DFT results

* Na3Cl2Br in I4/mmm: SevenNet-0 (machine-learned potential) (remark: without LO-TO splitting) highest optical phonon frequency at Γ 165 cm-1